* Y2AsTe (space group R3m): PBEsol density of electronic states g(E) within roughly 0.2 eV on either side of the Fermi level 0.510 states/eV per atom, mean magnitude of the group velocity on the Fermi surface 3.853 10⁵ m/s, Voigt–Reuss–Hill shear modulus 45.96 GPa, modulus of elasticity (Hill average) 114.2 GPa, C11 122.0 GPa, C12 43.37 GPa
* Hf3C2 (space group #164): r2SCAN+SOC density of electronic states g(E) within roughly 0.2 eV on either side of the Fermi level 0.539 states/eV per atom